DFT results

Calculations on a metal with a share of the trapped electrons at an O vacancy (charge 0) in amorphous InGaZnO4 (cooled at 3 K/ps) with r2SCAN ΔSCF (remark: not checked against measurements; a learned potential made the glass; some sites may ionize in a larger cell; some sites include a lasting rearrangement of the glass) yield an average Zn 2p chemical shift at 11 zinc sites from the mean zinc binding energy in the defect-free film of -0.06 eV, a minimum Zn 2p core-level shift (CLS) across 11 Zn sites, referenced to the mean Zn binding energy in the defect-free film of -0.43 eV, a Zn 2p chemical shift with respect to the average Zn 2p binding energy in the defect-free film, highest of 11 sites where that atom is zinc of 0.25 eV and a dispersion (1 s.d.) of zinc 2p core-level shifts among the 11 such sites occupied by zinc of 0.25 eV.